Computed values

| Crystal | Space group | System | Theory | Result |
|---|---|---|---|---|
| ruthenium(IV) oxide | #136 | +1% uniaxial strain along [001], other dimensions held | PBEsol | resistivity times mean free path, ρλ (along c) 11.44 10⁻¹⁶ Ω m²; energy relative to the unstrained cell 1.806 meV/atom; uniaxial stress, positive in tension 5.686 GPa |
| yttrium nickel borocarbide | #139 | -1% biaxial strain in the (001) plane | r²SCAN | resistivity times mean free path, ρλ (along c) 9.838 10⁻¹⁶ Ω m²; energy relative to the unstrained cell 2.032 meV/atom; mean in-plane stress, positive in tension -3.242 GPa |